Computed values

pristine tungsten (110) substrate, surface W atom (bonded to H and 10 W, and to C of the adsorbate; level with the adsorbate-free surface's top heavy atom; one of 4 alike) beside reacted InMe3 (split into CH3In (on W) and 2 × CH3 (on W)), adsorption density 0.88 nm⁻² by PBEsol ΔSCF on r²SCAN+rVV10 geometries (remark: its lab check passed, but had no case like this; other products may be lower) => W 4f7/2 XPS peak position on a Fermi-referenced binding-energy scale calibrated with one measured line 31.25 eV, ΔE_B(W 4f7/2) relative to the substrate line -0.14 eV
orthorhombic Hf0.5Zr0.5O2 sandwiched between W(001) electrodes, W atom (bonded to 9 W at 2.58 to 3.44 Å and 1 Zr at 3.10 Å; in the electrode's outer plane that the polarization points away from) in a stack by LAK ΔSCF on r²SCAN geometries (remark: atoms' shifts narrowly missed their lab check; one small model of the interface) => Fermi-level-referenced W 4f7/2 binding energy (calibrated with one measured line) 30.73 eV, W 4f CLS vs. mean BE inside the electrode -0.28 eV
a-HfO2 between two W(110) contacts (6.2 extra O/nm²), W atom (bonded to 3 O at 2.15 to 2.49 Å and 8 W at 2.64 to 3.39 Å; 0.3 Å outside the electrode's outer plane) in a stack by LAK ΔSCF on r²SCAN geometries (remark: atoms' shifts narrowly missed their lab check; one small model of the interface; the stack has a lower, rebuilt form) => Fermi-level-referenced W 4f7/2 binding energy (calibrated with one measured line) 31.82 eV, W 4f CLS vs. mean BE inside the electrode 0.67 eV